Simulation summary

crystal & space group & system & functional & remark & result \\
\hline
amorphous SiBCN with 8% H (modelled as Si28B24N54C8H10) & - & reaction Si-N + NH3 → Si-NH2 + H-N of one molecule with one Si-N bond, at one 1.71 Å bond picked for a low transition state, with the attacked Si bonded to 2 N and 1 C, and the leaving N to 3 Si at angles of 112° and 114° to the bond, in the product & r2SCAN+rVV10 & the glass is a bond-switching model; the attacked bond doesn't fully break & distance from the attacked Si to the leaving N 1.91 Å; distance from the attacked Si to the molecule's N 1.73 Å; distance from the molecule's N to the transferred H 2.24 Å; distance from the leaving N to the transferred H 1.04 Å \\
Si (silicon) & - & Au$_{Si}$–C$_{Si}$ complex, charge 0, Cs but nearly C3v symmetry, local vibrational mode: the highest of 2 & r2SCAN & - & share of the mode's kinetic energy (on the defect's C) 0.79; share of the mode's kinetic energy (on a Si 1.94 Å from the defect's C, the highest in share of 3 such) 0.13; share of the mode's kinetic energy (on a Si 1.94 Å from the defect's C, the 2nd highest in share of 3 such) 0.04; share of the mode's kinetic energy (on a Si 1.94 Å from the defect's C, the 3rd highest in share of 3 such) 0.03; angle of the motion from a ⟨111⟩ direction (for the defect's C) 20 degrees \\
bare Cu(100) & - & ordered monolayer of the phosphonic acid C4H11O3P (R-PO(OH)2 → RPO3* + H2, R = butyl) & BEEF-vdW on rev-vdW-DF2 geometries & not checked against measurements; a small difference, which magnifies errors & reaction energy per added molecule (on going from 3.94 to 4.51 per nm², negative if favourable) 1.9 eV; reaction energy per added molecule (on going from 4.51 to 5.26 per nm², negative if favourable) 5.1 eV \\
gaseous TiF(OH)⁻ & - & doublet, anion of: fluoro(hydroxo)titanium & ωB97M-V//ωB97X-D3(BJ) & - & electronic energy of the quartet relative to the doublet 0.48 eV \\
bare tungsten(110) & - & reaction [C2H3O2]* + Hf(NEtMe)4 → NEtMe* + [C2H3O2]Hf(NEtMe)3* (Hf(NEtMe)4 = tetrakis(ethylmethylamido)hafnium) at a full inhibitor layer of acetic acid (bound by AcOH → C2H3O2* + ½ H2; 7.4 per nm²), less one molecule per cell,, 1.48 nm² cell & rev-vdW-DF2//r2SCAN+rVV10 & not checked against measurements; from a constrained structure, not a true saddle & transition-state energy (relative to the separated reactants) 4.11 eV; activation barrier (from the adsorbed state) 4.59 eV \\
gas-phase reaction Pt(dmamp)2 → Pt(dmamp) + dmamp & - & dmamp: 1-dimethylamino-2-methyl-2-propoxo & a collision-limit estimate on PBE0-D3(BJ) & not checked against measurements & log10 of an upper bound on the high-pressure rate constant in s⁻¹ (200 °C) -31.3; log10 of an upper bound on the high-pressure rate constant in s⁻¹ (300 °C) -21.7; log10 of an upper bound on the high-pressure rate constant in s⁻¹ (400 °C) -15.0 \\
Al/Co-terminated CoAl(110) with one Co atom 0.2 Å below the surface replaced by Zn & - & - & RPBE on rescaled rev-vdW-DF2 geometries & the same calculation in rev-vdW-DF2 missed its lab check on pure metals & substitution energy (Zn taken from solid Zn, Co returned to ferromagnetic solid Co) -0.09 eV; segregation energy (from the like site 4.1 Å deep, negative if this site is favored) -1.74 eV \\
gas-phase dissociative ionization e⁻ + Ru(allyl)2(CO) → Ru(allyl)(CO)⁺ + allyl + 2 e⁻ & - & - & ωB97M-V//ωB97X-D3(BJ) & not checked against measurements & thermochemical threshold energy at 0 K 9.75 eV \\
ZrO$_2$:Y (Pca2₁, 6.25% cation-site substitution, 1.56% of O sites vacant for charge balance) & - & clamped to the polar phase's (001) plane at +1% biaxial strain, in its own lowest orientation, one quasi-random Zr30Y2O63 cell & r2SCAN+rVV10 & not checked against measurements & calculated band gap (counting any defect levels) 3.75 eV \\
cyclo[C(CH$_2$CH$_3$)(SiH$_2$)CHCHCHCH] ring on Ni-terminated Ni$_2$Si(100), δ phase, axes ordered b < a < c & - & - & rev-vdW-DF2 & - & Si-H bond length within the adsorbate 1.66 Å \\
dissociative attachment process e + SiHFCl$_2$ → Cl + SiHFCl⁻ in the gas phase & - & - & r2SCAN-D4//ωB97X-D3(BJ) & not checked against measurements & thermochemical threshold energy at 0 K 2.91 eV \\
gas-phase reaction [ZnCl2]2 → 2 ZnCl2 & - & - & a collision-limit estimate on ωB97M-V//PBE0-D3(BJ) & not checked against measurements & log10 of an upper bound on the high-pressure rate constant in s⁻¹ (200 °C) 7.1; log10 of an upper bound on the high-pressure rate constant in s⁻¹ (300 °C) 8.7; log10 of an upper bound on the high-pressure rate constant in s⁻¹ (400 °C) 9.9 \\
polar orthorhombic (Pca21) Hf0.5Zr0.5O2 with La on 6.25% of the cation sites and Ta on 6.25% of the cation sites & - & (001) film at -2% biaxial strain, one quasi-random Hf14Zr14La2Ta2O64 cell, single domain, axis 1 the long one and 3 along the polarization as counted from fluorite & r2SCAN & not checked against measurements & elastic constant C11 416 GPa; elastic constant C22 402 GPa; elastic constant C33 406 GPa; elastic constant C23 153 GPa; elastic constant C13 137 GPa; elastic constant C12 185 GPa \\
amorphous ternary oxide containing gallium and zinc in a mole ratio of 1 to 1 & - & Ga atom (neighbours O at 1.83, 1.83, 1.85 and 1.87 Å; nearest metal Ga at 2.77 Å; 4.59 Å from the defect) at an O vacancy (charge +1; the missing O was bonded to 2 Ga and 1 Zn; nearest metals Ga at 1.8 Å, Zn at 2.0 Å, Ga at 2.7 Å, Ga at 3.5 Å and Ga at 3.6 Å) & LAK on r2SCAN geometries & a learned potential made the glass; this form is never the stable one in HSE06 & net s spin on the atom (in its PAW sphere) 0.001 electrons; net p spin on the atom (in its PAW sphere) 0.001 electrons; net d spin on the atom (in its PAW sphere) 0.001 electrons \\
t-phase ZrO$_2$ (space group P42/nmc) with 3.12 cation% Mg and 6.25 cation% Nb & - & stress-free, one quasi-random Zr29Nb2MgO64 cell & PBEsol & not checked against measurements & mean optical permittivity 5.60 \\
amorphous In-Ga-Zn oxide (In:Ga:Zn = 4:2:3) & - & O atom (neighbours Ga at 1.80 Å (which has 4 O), In at 2.04 Å (5 O), In at 2.29 Å (6 O); 2.56 Å from the defect) at an O vacancy holding one H (charge -1; as H on metal; the missing O was bonded to 3 In; nearest metals In at 1.7 Å, In at 2.1 Å, In at 2.3 Å, Ga at 3.0 Å and Zn at 3.1 Å) & HSE06 on r2SCAN geometries & such values missed their lab check; a learned potential made the glass; it may ionize in a larger cell; metals trap two of the electrons, and in HSE06 such forms are almost never as stable as charge +1 & quadrupole coupling C_Q of ¹⁷O 5.80 MHz; field-gradient asymmetry η 0.33 \\
LaCl3(10-10) & - & reaction La* + Cl* + HI(g) → LaI* + HCl(g) at a top La atom (originally bonded to 8 Cl), 1.96 nm² cell & rev-vdW-DF2//r2SCAN+rVV10 & not checked against measurements & reaction energy of the ligand's uptake -0.02 eV \\
NiSi & Pnma & Zr on Ni's site & PBEsol & not checked against measurements & formation energy relative to that of Zr's most stable site (extreme Ni-rich limit, where a native defect costs no energy) 2.71 eV; formation energy relative to that of Zr's most stable site (extreme Si-rich limit, where a native defect costs no energy) 0.00 eV; formation energy relative to that of Zr's most stable site (chemical potentials midway between their two extremes) 0.65 eV \\
polar orthorhombic (Pca21) HfO2 with Ba on 3.12% of the cation sites and compensating vacancies on 1.56% of the O sites & - & (111) film at -1% biaxial strain, one quasi-random Hf31BaO63 cell & r2SCAN+rVV10 & - & mean Born effective charge of Ba 2.87 e; mean Born effective charge of Hf 5.18 e; mean Born effective charge of O -2.60 e \\
a free-standing (110) film of 8 cation layers cut from cubic (fluorite, Fm-3m) CeO2 & - & with 1 H2O taken up on each face per 42 Å² cell & r2SCAN+rVV10 & not checked against measurements & energy relative to the bulk cubic (fluorite, Fm-3m) phase and free H2O at 0 K 323.5 meV per cation \\
RuAl (ruthenium aluminide) & Pm$\bar{3}$m, cubic & lithium impurity atoms dissolved, rich limits set by the pure elements or spontaneous vacancies, ignoring other compounds & r2SCAN & this method missed its lab check; this route is in doubt & equilibrium activation energy of diffusion by Ru vacancies, from its most stable site (Ru-rich) 3.78 eV; equilibrium activation energy of diffusion by Al vacancies, from its most stable site (Ru-rich) 6.01 eV; equilibrium activation energy of diffusion by Ru vacancies, from its most stable site (Al-rich) 2.36 eV; equilibrium activation energy of diffusion by Al vacancies, from its most stable site (Al-rich) 10.28 eV \\
an adlayer of atomic Ti on Al-terminated Al3Ti(110) & - & 1.4 nm² cell & r2SCAN+rVV10//rev-vdW-DF2 & not checked against measurements; lies above a mixture of thinner and denser layers in rev-vdW-DF2; the program warned about an electronic state & mean formation energy per adsorbate (2.9 per nm², against Ti(s)) 0.35 eV; mean formation energy per adsorbate (4.3 per nm², against Ti(s)) 0.37 eV; mean formation energy per adsorbate (12.9 per nm², against Ti(s)) 0.25 eV; mean formation energy per adsorbate (15.7 per nm², against Ti(s)) 0.28 eV \\
gas-phase reaction Ru(C6H6)(cod) → Ru(C6H6) + cod & - & cod: 1,5-cyclooctadiene & CCSD(T)//PBE0-D3(BJ) & not checked against measurements & bond dissociation enthalpy at 298 K 386.8 kJ/mol \\
α-quartz silicon dioxide & P3$_2$21, trigonal & C$_{Si}$–V$_{O}$ complex, charge +2, C1 symmetry, atom: the defect's C, with 3 O as neighbours & r2SCAN & further local modes may be missing & on-site force constant (stiffest axis, with all other atoms held) 76.0 eV/Å²; on-site force constant (middle axis, with all other atoms held) 71.4 eV/Å²; on-site force constant (softest axis, with all other atoms held) 22.7 eV/Å² \\
zincblende boron nitride & - & migration of the As$_{N}$–V$_{N}$ pair, path: the lowest for long-range travel, charge +1 & PBEsol & not checked against measurements & lowest principal value of the saddle's elastic dipole less the ground state's orientation average (positive if it expands the crystal) -8.3 eV; middle principal value of the saddle's elastic dipole less the ground state's orientation average (positive if it expands the crystal) -0.5 eV; highest principal value of the saddle's elastic dipole less the ground state's orientation average (positive if it expands the crystal) 34.9 eV \\
GaN (gallium(III) nitride) & - & Co$_{Ga}$ defect, charge 0, spin 2, about Cs symmetry, nucleus: Ga with 4 N at 1.94 to 1.96 Å, 3.18 Å from the atom with the most spin, mean of 2 alike & DD-PBE0 on HSE06 geometries & - & quadrupole coupling eQVzz/h of ⁶⁹Ga 3.13 MHz; net spin on the atom (in its Voronoi cell) 0.007 electrons \\
a-InGaZnO$_4$ & - & interstitial H (charge 0; as H on metal; nearest metals Zn at 1.7 Å, In at 1.9 Å, Ga at 2.8 Å, Zn at 2.8 Å and In at 2.9 Å) & HSE06 on r2SCAN geometries & not checked against measurements; a learned potential made the glass; the structure isn't a minimum in HSE06; this form is never the stable one in HSE06 & standard deviation of the whole ESR pattern from In, Ga and H hyperfine splittings 21.0 mT; standard deviation of the whole ESR pattern from In, Ga and H hyperfine splittings (without the nucleus that adds most) 14.5 mT; participation ratio of the spin (as a share of a cell of about 170 atoms) 0.052 \\
gas-phase reaction Mo(vtms)(CO)5 → Mo(CO)5 + SiMe3(vinyl) & - & vtms: vinyltrimethylsilane & a collision-limit estimate on PBE0-D3(BJ) & not checked against measurements & log10 of an upper bound on the high-pressure rate constant in s⁻¹ (200 °C) 6.2; log10 of an upper bound on the high-pressure rate constant in s⁻¹ (300 °C) 8.5; log10 of an upper bound on the high-pressure rate constant in s⁻¹ (400 °C) 10.2 \\
monoclinic HfO2 & P2_1/c & substitutional technetium impurity at the hafnium site, in its lowest form at each charge & r2SCAN & the supercell may bias an open shell's anisotropy; not checked against measurements & lowest principal value of the elastic dipole (positive if it expands the crystal) (charge 0) -7.9 eV; middle principal value of the elastic dipole (positive if it expands the crystal) (charge 0) -0.8 eV; highest principal value of the elastic dipole (positive if it expands the crystal) (charge 0) 3.0 eV \\
the reaction CH2* + O* → CH* + OH* on Ru(0001) & - & - & optB88-vdW//rev-vdW-DF2 & the same calculation in rev-vdW-DF2 missed its lab check & activation barrier from the separately adsorbed reactants 1.33 eV \\
O-covered TiN(111) (1 ML O in the sites the next N layer would occupy), 1/3 of the O carrying H & - & reaction O-H* + WF6 → O-WF5* + HF, 0.93 nm² cell & r2SCAN+rVV10 & this method missed its lab check on barriers; crowded by its periodic images; the adsorbed molecule is an ion & activation barrier (from the adsorbed state) 0.63 eV \\
Cu_3 supported on β-Si$_3$N$_4$ (10$\bar{1}$0) with 4.5 NH$_2$ per nm² and 4.5 NH per nm² & - & unreacted with the surface & PBEsol & the same calculation in r2SCAN+rVV10 missed its lab check; may include a change of the surface itself & energy of the heaped or upright form less the flat-lying form -0.12 eV \\